Calculated properties

Within r2SCAN, a (1 1 0)-oriented surface of As2O3F4 (space group C2/c, No. 15) is found to have a γ_surf of 0.07 J m-2. Within r2SCAN, PtGaAlO5 (space group P2/c, No. 13) is found to have a mass density of 7.73 g/cm³, a formation energy ΔEcp relative to the most competing phases of 27 meV per atom and a cohesive energy Ec of 5.18 eV atom⁻¹.